First-principles data

With PBEsol, we obtain for Cd substituting for Tl in Li5Tl2 (R-3m) (1 in 8) a substitution energy of 0.30 eV.